At the r2SCAN+rVV10 level, hexagonal potassium gold arsenide (K₅AuAs₂) (No. 194) shows an energy of formation of -0.55 eV/atom.

According to r²SCAN, trigonal calcium magnesium chloride (CaMg₂Cl₆) (No. 162) has an energy of formation of -2.35 eV/atom.

According to GGA-PBEsol, Cu3Au-type Au₃Li has an energy of formation of -0.36 eV/atom.

At the r²SCAN level, ThVN3 (R3c) shows an energy of formation of -1.49 eV/atom.

At the GGA-PBEsol level, hexagonal tantalum monosulfide (No. 187) shows an energy of formation of -0.85 eV/atom.

According to r²SCAN, ThPo2O6 (Immm) has an energy of formation of -2.06 eV/atom.

According to r²SCAN, orthorhombic lithium titanium nitride (LiTi₃N₄) (No. 65) has an energy of formation of -1.72 eV/atom.

According to r²SCAN, tetragonal titanium molybdenum germanide (TiMoGe) (No. 129) has an energy of formation of -0.43 eV/atom.

According to r²SCAN, LiGeI3 (Cm) has an energy of formation of -0.70 eV/atom.

At the HSE level, trigonal SnGaSbO₆ (No. 149) shows an energy of formation of -1.50 eV/atom.

As measured, ZrSi2 (Cmcm) has a formation enthalpy of -159 kJ/mol (298 K). According to r²SCAN, orthorhombic zirconium disilicide (No. 70) has an energy of formation of -0.53 eV/atom.

According to r2SCAN+D4, monoclinic Si₄OCl₄ (No. 10) has an energy of formation of -1.18 eV/atom.